Calculated properties

crystal & space group & functional & result \\
\hline
LaSn & P2$_{1}$/m & GGA-PBEsol & DOS near E$_{F}$ (about ±0.4 eV) 0.792 states/eV per atom \\
CaP$_{2}$Ru$_{2}$Sr & Imma & LDA & DOS near E$_{F}$ (about ±0.4 eV) 0.555 states/eV per atom \\
ZnHfBi & P4/nmm & GGA-PBEsol & DOS near E$_{F}$ (about ±0.4 eV) 0.456 states/eV per atom \\
CN$_{2}$Nb$_{6}$ & P$\bar{3}$1m & optB88-vdW & DOS near E$_{F}$ (about ±0.4 eV) 0.400 states/eV per atom; ΔE$_{mix}$ vs. P$\bar{3}$1m Nb$_{2}$N and P$\bar{3}$1m Nb$_{2}$C -6.926 meV/atom \\
AuPSe$_{2}$ & P1 & rVV10 & DOS near E$_{F}$ (about ±0.4 eV) 0.279 states/eV per atom; maximum zone-centre phonon frequency ω$_{max}$ of the modelled cell 438.1 cm^-1 \\
As$_{4}$Hf$_{3}$ & I$\bar{4}$3d & LDA & DOS near E$_{F}$ (about ±0.4 eV) 0.221 states/eV per atom \\
GaIn$_{2}$La$_{3}$ & P4/mmm & BEEF-vdW & DOS near E$_{F}$ (about ±0.4 eV) 0.814 states/eV per atom \\
NbSi$_{8}$W$_{3}$ & P4/mmm & r2SCAN+SOC & DOS near E$_{F}$ (about ±0.4 eV) 0.182 states/eV per atom \\
BaO$_{3}$Y$_{2}$ & C2/m & PBEsol+U+SOC & DOS near E$_{F}$ (about ±0.4 eV) 0.356 states/eV per atom \\
GeRu$_{4}$Zr$_{3}$ & Im$\bar{3}$m & rev-vdW-DF2 & DOS near E$_{F}$ (about ±0.4 eV) 0.244 states/eV per atom; ΔE$_{mix}$ vs. Pm$\bar{3}$m RuGe and Pm$\bar{3}$m RuZr -63.90 meV/atom \\
Ta2NbAu6Ga3 & Cmmm & GGA-PBEsol & DOS near E$_{F}$ (about ±0.4 eV) 0.494 states/eV per atom; maximum zone-centre phonon frequency ω$_{max}$ of the modelled cell 197.2 cm^-1 \\
Ge$_{9}$Sn$_{5}$ & R3m & GGA-PBEsol & DOS near E$_{F}$ (about ±0.4 eV) 0.086 states/eV per atom; polycrystalline shear modulus in the Voigt-Reuss-Hill approximation 32.20 GPa; modulus of elasticity (Hill average) 80.93 GPa; C11 101.7 GPa; C12 34.74 GPa; C13 29.16 GPa \\